First-principles data

Formula; Symmetry; Case; Theory; Result; expt.
PtMn; P4/mmm; +3% biaxial strain in the (100) plane; MS-PBEl; largest spin moment on one atom 3.890 μB; unstrained PtMn (tetragonal, P4/mmm): ordered moment = 4.3 μB (for Mn, 290 K)
In4Al2P3Sb2As; R3, rhombohedral; -0.75% isotropic strain within the (10-10) plane; GGA-PBEsol; volume 27 Å³/atom; -